{"compound": "a 3-atom Zn cluster on bare θ-TaN(0001), ending in Ta", "system": "lowest form found, unreacted with the surface", "method": "r2SCAN+rVV10", "remark": "this method missed its lab check; the program warned about an electronic state; the slab's magnetism may be an artefact", "energy gain per atom on clustering of isolated adatoms (positive if clustering is favourable) [eV]": -0.03, "reaction energy for cluster(N) → cluster(N−1) + isolated adatom, all adsorbed [eV]": 0.02, "formation energy per atom relative to the bulk metal [eV]": -0.55, "cluster binding energy per atom with respect to atoms in vacuum (> 0 if bound) [eV]": 2.24}
{"compound": "3-atom palladium cluster adsorbed on the α-cristobalite SiO2(101) surface bearing 2.4 trimethylsiloxy and 2.4 OH groups per nm²", "system": "most stable structure located, not reacted with the substrate", "method": "r2SCAN+rVV10", "remark": "this method missed its lab check; may include a change of the surface itself; an atom lies within the surface; rests on an intact structure that is metastable against reacting with the surface; the flat form isn't level", "energy gain per atom on clustering of isolated adatoms (positive if clustering is favourable) [eV]": 0.30, "reaction energy for cluster(N) → cluster(N−1) + isolated adatom, all adsorbed [eV]": 0.62, "cluster binding energy per atom with respect to atoms in vacuum (> 0 if bound) [eV]": 2.18}
{"compound": "Ru_2/H:Si(100)-(2×1), each dimer atom singly H-capped", "system": "lowest-energy configuration found, surface reaction allowed", "method": "r2SCAN+rVV10", "remark": "this method missed its lab check; an atom lies within the surface; the lowest form lies wholly beneath the top layer; it reacts with the surface, and a lower structure may well be missing", "energy gain per atom on clustering of isolated adatoms (positive if clustering is favourable) [eV]": 0.24, "formation energy per atom relative to the bulk metal [eV]": 1.43}